According to r2SCAN+rVV10, the reaction Ge2H6(g) → GeH3* + GeH3* (dissociative adsorption; the two halves go to facing atoms of two dimer rows) at whichever two nearby dimer atoms give the lowest path (bare Ge and bare Ge) on clean Si(001)-2×1, with its top three layers of Ge (2.36 nm² cell) has a ΔZPE‡ (transition state minus adsorbed state) of 0.02 eV, a ZPE(TS) − ZPE(separated reactants) of 0.01 eV, a ZPE contribution to the adsorption energy of the precursor state before reaction of -0.01 eV and a zero-point vibrational energy (ZPVE) correction to the reaction energy of the product relative to the separated reactants of 0.03 eV.

At the r2SCAN+rVV10 level, the reaction Si-CH3 + H2 → Si-H + CH4 of one molecule with one Si-CH3 bond in a-SiC:H (42 at.% H, Si40C44H60) (at one 1.86 Å bond picked as typical, with the attacked Si bonded to 4 C, and the leaving C to 3 H and 1 Si at angles of 107°, 113° and 114° to the bond, in the product) (remark: the glass is a bond-switching model) shows a net Bader charge of the silicon atom under attack of 2.70 e and a net Bader charge on the reacting molecule's attacking H of -0.65 e.

According to optB88-vdW//rev-vdW-DF2, the reaction AlH(Cp)* → AlH* + (Cp)* on Al/Rh-terminated RhAl(110) (remark: the same calculation in rev-vdW-DF2 missed its lab check) has an energy barrier for the surface reaction from the adsorbed initial state of 0.22 eV.

At the HSE06+rVV10 on r2SCAN+rVV10 geometries level, lone Ir atom on a substrate-free pristine 1H-WSe2 single layer (remark: not checked against measurements) shows an energy barrier for passing through the monolayer from its lowest-energy site of 1.41 eV.